Simulation summary

HSE06 on r²SCAN geometries predicts that an O atom (bonded to 1 In, 1 Ga and 2 Zn; 3.76 Å from the defect) at interstitial H (charge +1; as a hydroxyl; nearest metals Zn at 2.3 Å, In at 2.6 Å, Ga at 2.6 Å, Zn at 2.7 Å and In at 3.0 Å) in amorphous InGaZnO₄ generated with a cooling rate of 270 K/ps (remark: such values missed their lab check; a learned potential made the glass) has a quadrupole coupling C_Q of ¹⁷O of 2.72 MHz.